With DFT (r2SCAN), we obtain for an O atom (bonded to 2 Ga and 1 Zn; 3.29 Å from the defect) at an O vacancy holding two H (charge +2; as one H on metal and a hydroxyl; the missing O was bonded to 1 Ga and 2 Zn; nearest metals Ga at 1.8 Å, Zn at 2.5 Å, Zn at 2.8 Å, In at 3.1 Å and Ga at 3.7 Å) in low-density non-crystalline InGaZnO4 (mass density 4.75 g/cm³) (remark: such values missed their lab check; a learned potential made the glass) a ¹⁷O C_Q of 4.12 MHz and a quadrupolar asymmetry parameter ηQ of 0.69.